HSE06 run on (NH4)2Fe(C2O4)Cl3·2H2O in P2_1/m finished: calculated min. direct gap = 3.53 eV
r2SCAN run on Zr2VAl in P4/mmm finished: electric field gradient Vzz at Zr = 0.50 ×10²¹ V/m², η of the EFG at Zr = 0.00, Zr NQCC (absolute value) = 2.11 MHz, highest-frequency Zr NQR line = 0.633 MHz, electric field gradient Vzz at V = 2.21 ×10²¹ V/m², η of the EFG at V = 0.00
r2SCAN+rVV10 shifted to the HSE06 gap run on SrBi4S7 in Cm finished: calculated optical absorption onset relative to Eg = 0.58 eV, direct-transition absorption onset at α = 10 × 10⁴ cm⁻¹ = 2.59 eV, coefficient of direct absorption for 589 nm light = 0.75 per μm, maximum theoretical PV efficiency for a 0.5-micrometer-thick absorber (direct absorption only) = 17.5 %
r2SCAN run on SrAl3 in P6_3/mmc finished: ΔHf = -0.23 eV atom⁻¹